DFT results

Task: estimate the DFT-r2SCAN result for Si: the Si(001) surface with 1 Cl, 3 Ge and 2 Si added, structure e6d4f8.
Answer: energy relative to the initial configuration -0.28 eV